Simulation summary

| Crystal | Space group | Case | Method | Remark | Result |
|---|---|---|---|---|---|
| MoP (molybdenum phosphide) | P$\bar{6}$m2 | Sn diffusing by the vacancy mechanism, Mo-site species + V_Mo pair, chemical-potential range cut off by elemental precipitation or spontaneous vacancies, stability against other compounds not imposed | RPBE on r2SCAN geometries | the same calculation in r2SCAN missed its lab check; a structure wasn't relaxed in its final electronic state; an upper bound; diffusion in real samples may be far faster | activation energy of diffusion with equilibrium vacancies (Mo-rich) 5.18 eV; activation energy of diffusion with equilibrium vacancies (P-rich) 3.93 eV |
| TaSi$_{2}$ (tantalum silicide) | P6$_{2}$22 | Re diffusing by the vacancy mechanism, Ta-site species + V_Ta pair, chemical-potential range cut off by elemental precipitation or spontaneous vacancies, stability against other compounds not imposed | r²SCAN | this method missed its lab check; an upper bound; diffusion in real samples may be far faster | activation energy of diffusion with equilibrium vacancies (Ta-rich) 8.99 eV; activation energy of diffusion with equilibrium vacancies (Si-rich) 7.61 eV |
| OsAl intermetallic | Pm$\bar{3}$m | Na diffusing by the vacancy mechanism, Os-site species + V_Os pair, chemical-potential range cut off by elemental precipitation or spontaneous vacancies, stability against other compounds not imposed | optB86b-vdW on r2SCAN geometries | the same calculation in r2SCAN missed its lab check; an upper bound; diffusion in real samples may be far faster | activation energy of diffusion with equilibrium vacancies (Os-rich) 3.86 eV; activation energy of diffusion with equilibrium vacancies (Al-rich) 3.12 eV |
| RhSi (rhodium silicide) | Pnma | Ni diffusing by the vacancy mechanism, substitutional on the Rh site, paired with a Rh vacancy, b < a < c setting, chemical potentials limited by the elemental phases or spontaneous vacancy formation, competing compounds neglected | optB86b-vdW on r2SCAN geometries | the same calculation in r2SCAN missed its lab check; diffusion in real samples may be far faster | activation energy of diffusion with equilibrium vacancies (Rh-rich) 5.15 eV; activation energy of diffusion with equilibrium vacancies (Si-rich) 3.59 eV |
| MoN (molybdenum nitride) | Pnma | In diffusing by the vacancy mechanism, replacing molybdenum, paired with a molybdenum vacancy, axes b < c < a, rich limits from the pure elements or spontaneous vacancy formation, competing compounds not considered | RPBE on r2SCAN geometries | the same calculation in r2SCAN missed its lab check; the perfect host can distort, which makes this less sure; a structure wasn't relaxed in its final electronic state; diffusion in real samples may be far faster | activation energy of diffusion with equilibrium vacancies (Mo-rich) 2.76 eV; activation energy of diffusion with equilibrium vacancies (N-rich) 2.32 eV |
| Ni2Al3 | P-3m1 | Zn migration by the vacancy mechanism, on Ni's site, paired with a vacancy of Ni, rich limits set by the pure elements or spontaneous vacancies, ignoring other compounds | PBEsol on r2SCAN geometries | the same calculation in r2SCAN missed its lab check; an upper bound; diffusion in real samples may be far faster | activation energy of diffusion with equilibrium vacancies (Ni-rich) 4.78 eV; activation energy of diffusion with equilibrium vacancies (Al-rich) 3.23 eV |
| Ta$_{2}$N (tantalum nitride) | P$\bar{3}$1m | La diffusing by the vacancy mechanism, Ta-site species + V_Ta pair, chemical-potential range cut off by elemental precipitation or spontaneous vacancies, stability against other compounds not imposed | r²SCAN | this method missed its lab check; diffusion in real samples may be far faster | activation energy of diffusion with equilibrium vacancies (Ta-rich) 5.87 eV; activation energy of diffusion with equilibrium vacancies (N-rich) 4.32 eV |
| Ni$_{3}$Si (nickel silicide) | Pm$\bar{3}$m | Mo diffusing by the vacancy mechanism, Ni-site species + V_Ni pair, chemical-potential range cut off by elemental precipitation or spontaneous vacancies, stability against other compounds not imposed | PBEsol on r2SCAN geometries | the same calculation in r2SCAN missed its lab check; an upper bound; diffusion in real samples may be far faster | activation energy of diffusion with equilibrium vacancies (Ni-rich) 2.50 eV; activation energy of diffusion with equilibrium vacancies (Si-rich) 1.79 eV |
| RuTi | Pm-3m | Y migration by the vacancy mechanism, on Ti's site, paired with a vacancy of Ti, rich limits set by the pure elements or spontaneous vacancies, ignoring other compounds | PBEsol on r2SCAN geometries | the same calculation in r2SCAN missed its lab check; an upper bound; diffusion in real samples may be far faster | activation energy of diffusion with equilibrium vacancies (Ru-rich) 4.62 eV; activation energy of diffusion with equilibrium vacancies (Ti-rich) 6.13 eV |
| NbC (niobium carbide) | Fm$\bar{3}$m | Ag diffusing by the vacancy mechanism, C-site species + V_C pair, chemical-potential range cut off by elemental precipitation or spontaneous vacancies, stability against other compounds not imposed | r²SCAN | this method missed its lab check; diffusion in real samples may be far faster | activation energy of diffusion with equilibrium vacancies (Nb-rich) 3.13 eV; activation energy of diffusion with equilibrium vacancies (C-rich) 3.20 eV |
| W$_{2}$C (tungsten carbide) | P$\bar{3}$1m | Ga diffusing by the vacancy mechanism, W-site species + V_W pair, chemical-potential range cut off by elemental precipitation or spontaneous vacancies, stability against other compounds not imposed | PBEsol on r2SCAN geometries | the same calculation in r2SCAN missed its lab check; diffusion in real samples may be far faster | activation energy of diffusion with equilibrium vacancies (W-rich) 4.32 eV; activation energy of diffusion with equilibrium vacancies (C-rich) 4.22 eV |
| RhAl | Pm-3m | Zr migration by the vacancy mechanism, on Al's site, paired with a vacancy of Al, rich limits set by the pure elements or spontaneous vacancies, ignoring other compounds | RPBE on r2SCAN geometries | the same calculation in r2SCAN missed its lab check; diffusion in real samples may be far faster | activation energy of diffusion with equilibrium vacancies (Rh-rich) 2.07 eV; activation energy of diffusion with equilibrium vacancies (Al-rich) 3.66 eV |